First-principles data

We ran r²SCAN+rVV10 on the band of the skeletal bend at N bonded to two C and Sn (mixed with the Sn-N stretch of N bonded to two C and Sn; skeletal bend at Sn bonded to three N and O; one mode per cell) at the reacting site after the step O-SiMe3* + Sn(NMe2)4 → O-Sn(NMe2)3* + SiMe3(NMe2) (earlier: SiMe3(NMe2) binds at O-H and loses NMe2 as HNMe2) on SiO₂(101) (α-cristobalite, 4.9 single silanols/nm²) (cell covering 1.6 square nanometres) (remark: such values missed their lab check in r2SCAN+rVV10; the product may have lower forms) and found that its harmonic normal-mode frequency is 320 cm-1 and its ω_harm (D in place of H) is 284 cm-1.